Computed values

Formula  Space group  Theory  Remark  Result
Cs2NiH4  I4/mmm  LDA  -  elastic constant C13 14.21 GPa; elastic constant C33 36.45 GPa; elastic constant C44 7.57 GPa; Poisson's ratio (Hill average) 0.379; longitudinal speed of sound in a polycrystal 2.419 km/s; transverse speed of sound in a polycrystal 1.069 km/s
Cu4MnSe4  I-42m  GGA-PBEsol  -  elastic constant C13 62.16 GPa; elastic constant C33 109.5 GPa; elastic constant C44 30.31 GPa; largest spin moment on one atom 3.221 μB; Poisson's ratio (Hill average) 0.339; longitudinal speed of sound in a polycrystal 4.237 km/s
La3CoGa3Ge2  P-62m  GGA-PBEsol  -  elastic constant C13 57.00 GPa; elastic constant C33 148.4 GPa; elastic constant C44 66.72 GPa; largest spin moment on one atom 0.207 μB; Poisson's ratio (Hill average) 0.261; longitudinal speed of sound in a polycrystal 4.295 km/s
NbRuNiAl  I-4m2  GGA-PBEsol  -  elastic constant C13 198.5 GPa; elastic constant C33 274.1 GPa; elastic constant C44 92.93 GPa; Poisson's ratio (Hill average) 0.361; longitudinal speed of sound in a polycrystal 6.030 km/s; transverse speed of sound in a polycrystal 2.812 km/s
ZrMo2O8  P-3m1  r2SCAN+D3(BJ)  -  elastic constant C13 25.04 GPa; elastic constant C33 11.93 GPa
Rh4Co  I4/m  GGA-PBEsol  -  elastic constant C13 199.2 GPa; elastic constant C33 409.7 GPa; elastic constant C44 194.8 GPa; largest spin moment on one atom 1.573 μB; Poisson's ratio (Hill average) 0.261; longitudinal speed of sound in a polycrystal 6.292 km/s
Co10NiCu  P3m1  GGA-PBEsol  -  elastic constant C13 124.3 GPa; elastic constant C33 446.8 GPa; elastic constant C44 96.59 GPa; largest spin moment on one atom 1.676 μB; Poisson's ratio (Hill average) 0.292
NiGaO3  R-3  GGA-PBEsol  -  elastic constant C13 152.7 GPa; elastic constant C33 313.1 GPa; elastic constant C44 50.56 GPa; largest spin moment on one atom 0.774 μB; Poisson's ratio (Hill average) 0.386; longitudinal speed of sound in a polycrystal 6.859 km/s
K2HfH6  P-62m  GGA-PBEsol  -  elastic constant C13 12.25 GPa; elastic constant C33 123.4 GPa; elastic constant C44 18.89 GPa; Poisson's ratio (Hill average) 0.238; longitudinal speed of sound in a polycrystal 4.286 km/s; transverse speed of sound in a polycrystal 2.511 km/s
ZnAlAsS  R3m  GGA-PBEsol  -  elastic constant C13 39.96 GPa; elastic constant C33 140.9 GPa; elastic constant C44 32.31 GPa; Poisson's ratio (Hill average) 0.282; longitudinal speed of sound in a polycrystal 5.562 km/s; transverse speed of sound in a polycrystal 3.063 km/s
Fe5Co3Pt2  P4/mmm  r²SCAN  -  elastic constant C13 169.9 GPa; elastic constant C33 292.8 GPa; elastic constant C44 126.7 GPa; largest spin moment on one atom 3.363 μB; Poisson's ratio (Hill average) 0.291; longitudinal speed of sound in a polycrystal 5.495 km/s
AgCuAl2Se4  I-42m  GGA-PBEsol  -  elastic constant C13 57.89 GPa; elastic constant C33 87.40 GPa; elastic constant C44 29.08 GPa; Poisson's ratio (Hill average) 0.352; longitudinal speed of sound in a polycrystal 4.442 km/s; transverse speed of sound in a polycrystal 2.120 km/s
ordered Ba0.5Sr0.5Cl2  R-3m  GGA-PBEsol  -  elastic constant C13 28.71 GPa; elastic constant C33 50.36 GPa; elastic constant C44 17.54 GPa; Poisson's ratio (Hill average) 0.332; longitudinal speed of sound in a polycrystal 3.951 km/s; transverse speed of sound in a polycrystal 1.980 km/s
ordered Ba0.25Ca0.75Se  P4/mmm  GGA-PBEsol  -  elastic constant C13 16.95 GPa; elastic constant C33 110.0 GPa; elastic constant C44 21.66 GPa; Poisson's ratio (Hill average) 0.245; longitudinal speed of sound in a polycrystal 4.517 km/s; transverse speed of sound in a polycrystal 2.626 km/s
La2CrAl3  P63/mmc  GGA-PBEsol  -  elastic constant C13 46.00 GPa; elastic constant C33 143.8 GPa; elastic constant C44 54.39 GPa; largest spin moment on one atom 2.833 μB; Poisson's ratio (Hill average) 0.216; longitudinal speed of sound in a polycrystal 4.989 km/s
Sr2MnCu3As4  P-4m2  GGA-PBEsol  not the ground state  elastic constant C13 59.19 GPa; elastic constant C33 125.3 GPa; elastic constant C44 53.68 GPa; largest spin moment on one atom 3.694 μB; Poisson's ratio (Hill average) 0.276